DFT results

1. fluorinated (110)-oriented rutile SnO2 with a surface fluorine concentration of 9.3 atoms nm⁻², reaction Sn(TMEDA)* + 4 F* → Sn vacancy + SnF4(TMEDA)(g) (TMEDA = tetramethylethylenediamine) at a top Sn atom (originally bonded to 5 O and 1 F), 1.29 nm² cell: r2SCAN+rVV10 (remark: not checked against measurements; a state may be metastable; its electronic state is in doubt; sensitive to the slab's thickness) desorption energy (E_des) of the etch product 3.45 eV